At the PBEsol ΔSCF on r2SCAN+rVV10 geometries level, a Si atom (bonded to 2 H and N, and to 2 O of the surface) of intact adsorbed SiH3(NEt2) on hydroxylated monoclinic HfO2(-111), with 2.3 terminal OH and 2.3 bridging OH per nm² (coverage 0.76 per nm²) (remark: not checked against measurements) shows a core-level Si 2p3/2 binding-energy shift (relative to Si bonded to 3 H and N in gaseous SiH3(NEt2)) of -0.43 eV.